## gaseous Mg(vinyl)2
PBE0-D3(BJ) results
Mg-C distance (centre to ligand): 2.072 Å
intrinsic atomic orbital charge on the central Mg: 1.41 e
Bader charge on the central Mg: 1.59 e

## diamond-cubic Ge (Fd-3m), Nb on Ge's site, net spin 1 μB at charge 0 and 2 μB at charge -1
DD-r²SCAN results
mass-weighted displacement ΔQ between the charge states (0/-1): 1.00 amu^½ Å
largest displacement of an atom between the charge states (0/-1): 0.03 Å